formula  system  theory  remark  result
zincblende SiC  Be$_{Si}$, overall spin moment 1 μB when the defect charge is -1, 0 μB when it is -2  HSE06 + one-dimensional multiphonon theory  such values missed their lab check badly, and real capture can be far faster  σ$_n$(T = 300 K) for direct multiphonon capture of an electron at a defect of charge -1 1.3e-18 cm²; σ$_n$(T = 150 K) for direct multiphonon capture of an electron at a defect of charge -1 3.8e-19 cm²; σ$_n$(T = 450 K) for direct multiphonon capture of an electron at a defect of charge -1 2.1e-18 cm²; C$_n$ (300 K, direct multiphonon capture, defect charge q = -1 before capture) 2.6e-11 cm³/s; apparent activation energy for thermally activated electron capture, from σ$_n$(T) near 300 K, capture at charge -1 0.04 eV
terminal O atom attached to only one Al near the a-Al$_2$O$_3$/monolayer WSe$_2$ heterointerface  1.1 Å into the amorphous Al2O3 from interface 2, total charge 0, reaction: O-H + H′2 → O-H′ + HH′  HISS  one path at one site in one model; not checked against measurements  initial-state energy E$_{IS}$ referenced to the isolated neutral passivated dangling bond and H$_2$(g) 0.05 eV; transition state (TS) energy with the non-interacting neutral passivated defect and H$_2$ gas molecule as the reference 1.89 eV; energy of the final configuration relative to an isolated uncharged passivated centre and one H$_2$ molecule in vacuum 0.05 eV
bare Pd(111) following chlorine adsorption, 11.4 × 10¹⁴ cm⁻² Cl added  reaction HCl(g) → Cl(surface) + 1/2 H2(g), cell area 0.79 nm²  rev-vdW-DF2//r²SCAN+rVV10  r2SCAN+rVV10 missed its lab check; a rebuilt layer, which a real surface needn't reach; its electronic state is in doubt; r2SCAN+rVV10's magnetism here may be an artefact  ΔE$_r$ averaged over coverage from 0 to this value -0.39 eV
reaction of WO$_2$(OH)Cl with H$_2$O to form WO$_2$(OH)$_2$ and HCl in the gas phase  -  ωB97X-D3(BJ)  -  entropy of reaction at 298 K and 1 bar -10.1 J/(mol K); change in zero-point energy on reaction -7.4 kJ mol⁻¹